DFT results

compound & symmetry & case & theory & remark & formation energy [eV] \\
\hline
PdAu14In & Amm2, no. 38 & neutral H interstitial defect, 32 atoms per supercell, pure elements as reference & SevenNet-0 (machine-learned potential) & - & 0.39 \\
Ta2Nb2VN5 & P-6m2, no. 187 & neutral interstitial N, 40 atoms per supercell, pure elements as reference & DFT-PBEsol & - & 3.92 \\
Cu2GeSeTe2 & Cmc21 & neutral Ge-on-Se antisite, 36-atom cell, from the pure elements & r2SCAN+SOC & doubtful: it includes the strain energy of another functional's geometry & 0.83 \\
Hf2TiN2O3 & Amm2 & neutral Hf vacancy (site 2 of 3), 48-atom cell, from the pure elements & DFT-r2SCAN & doubtful: it includes the strain energy of another functional's geometry & 14.29 \\
Ta4MoCr & P4/mmm, no. 123 & neutral vacant Mo site, 24 atoms per supercell, pure elements as reference & r2SCAN+rVV10 & - & 3.01 \\
ordered PtSe1.5Te0.5 & - & neutral vacant Pt site (next to 5 Se and 1 Te) in a sheet, 24 atoms per supercell, pure elements as reference & DFT-r2SCAN & doubtful: it includes the strain energy of another functional's geometry & 3.40 \\
Sc3In2AlN6 & P-3m1 & neutral Al-on-In antisite, 36-atom cell, from the pure elements & SevenNet-0 (machine-learned potential) & - & -2.66 \\
W2OF8 & C2/m, no. 12 & neutral vacant F site (site 3 of 3), 33 atoms per supercell, pure elements as reference & OFR2 & doubtful: it includes the strain energy of another functional's geometry & 4.55 \\